Simulation summary

## barium hexaboride (BaB6) in Pm-3m, substitutional chlorine impurity at the boron site, 4.17% Cl substitution
DFT (LDA) results
computed occupied-unoccupied gap: 0.000 eV

## Ge6S3SeTe2 in P1, neutral S vacancy (5-fold site), 24-atom cell
WC results
computed occupied-unoccupied gap: 0.196 eV

## cubic indium oxide, substitutional rhodium impurity at the indium site (site 1 of 2), sublattice concentration 1/16
DFT-HSE06 results
computed occupied-unoccupied gap: 1.840 eV

## Cu2ZnSiSTe3 in Cm, Se substituting for Te (site 1 of 2), 1 in 12
DFT-PBEsol results
computed occupied-unoccupied gap: 0.178 eV

## Ga5AlSb6 in Pmm2, Pb substituting for Al, 1 in 4
DFT (LDA) results
computed occupied-unoccupied gap: 0.000 eV

## SrSi2-type barium disilicide
vdW-DF2 results
computed occupied-unoccupied gap: 0.164 eV

## In4P2AsSb in P-4m2, substitutional germanium impurity at the antimony site, sublattice concentration 1/4
DFT-HSE06 results
computed occupied-unoccupied gap: 0.000 eV
highest spin moment of any atom: 0.222 μ_B

## C40 chromium disilicide in P6222, substitutional gold impurity at the chromium site, sublattice concentration 1/9
optB86b-vdW results
computed occupied-unoccupied gap: 0.000 eV

## antiperovskite Y3AlC
DFT (LDA) results
computed occupied-unoccupied gap: 0.000 eV

## Ga7P3AsSb3 in P1, neutral vacant phosphorus site (site 1 of 3), 42-atom simulation cell
DFT-HSE06 results
computed occupied-unoccupied gap: 0.000 eV

## Al7GeC4O4 in R3m, intermediate defect pair
DFT-r2SCAN results
computed occupied-unoccupied gap: 0.154 eV

## KPbP in P63mc, substitutional carbon impurity at the phosphorus site, 25% C substitution
DFT-PBEsol results
computed occupied-unoccupied gap: 0.000 eV